Computed values

Task: estimate the r²SCAN+rVV10 result for a full inhibitor layer of butylsilane (bound by SiH3(nBu) → SiC4H10* + H2) on pristine Ru(0001) (1.57 nm² cell, 6.3 molecules per nm²) (remark: some protons have moved).
Answer: mean length of the Si-Ru bonds to the surface 2.36 Å, mean Bader charge of a molecule's largest adsorbed fragment 0.81 e and change in the cell's dipole moment from the uninhibited surface (positive if its positive end points outward) 1.69 e Å